DFT results

crystal, space group, system, theory, remark, result, expt.
K₂MgC₂O₆, R3̄m, "neutral hydrogen interstitial defect, simulation box of 33 atoms", DFT-r2SCAN, -, calculated max. energy gap near EF 2.626 eV; calculated energy of the lowest unoccupied state relative to the highest occupied state 2.131 eV, -
ordered W₀.₂Mo₀.₈Se₂, Cm, "bromine dopant on a selenium site (site 2 of 10), 1 of 20 replaced", GFN1-xTB (tight binding), -, calculated max. energy gap near EF 0.434 eV; calculated energy of the lowest unoccupied state relative to the highest occupied state 0.000 eV, "undoped W0.2Mo0.8Se2 (alloy, P63/mmc): smallest direct gap = 1.55 eV (single crystal, 300 K, A exciton transition energy, exciton binding not added, piezoreflectance)"
Al₆PAs₅, P4̄m2, "neutral arsenic vacancy (site 1 of 3), simulation box of 48 atoms", RS-DDH, doubtful, calculated max. energy gap near EF 0.897 eV; net spin magnetisation per cell 1 μB, -
ordered Ga₀.₁₂₅Al₀.₈₇₅N, Amm2, "neutral aluminum vacancy (site 3 of 5), simulation box of 48 atoms", r2SCAN+D3(BJ)-ATM, "doubtful: the moment doesn't fit the electron count, so bands are partly filled on this k-mesh", calculated max. energy gap near EF 3.262 eV; calculated energy of the lowest unoccupied state relative to the highest occupied state 0.000 eV, -
CaMg₅As₄, P3̄m1, "indium dopant on a magnesium site (site 1 of 3), 1 of 35 replaced", DFT-HSE06, -, calculated max. energy gap near EF 0.477 eV; net spin magnetisation per cell 1 μB; maximum site-projected spin moment 0.279 μB, -
Ga₆P₅Sb, Cm, "lead dopant on a gallium site (site 1 of 4), 1 of 18 replaced", DFT-r2SCAN, -, calculated max. energy gap near EF 0.723 eV; calculated energy of the lowest unoccupied state relative to the highest occupied state 0.000 eV, -
MgCd3STe3, R3m, "neutral Te vacancy (next to 1 Cd and 3 Mg), 32-atom cell", DFT-PBEsol, -, calculated max. energy gap near EF 0.542 eV; calculated energy of the lowest unoccupied state relative to the highest occupied state 0.542 eV, -
Cs4SSe, R-3m, "neutral Cs vacancy (10-fold site), 24-atom cell", SCAN, -, calculated max. energy gap near EF 2.232 eV; calculated energy of the lowest unoccupied state relative to the highest occupied state 0.000 eV, -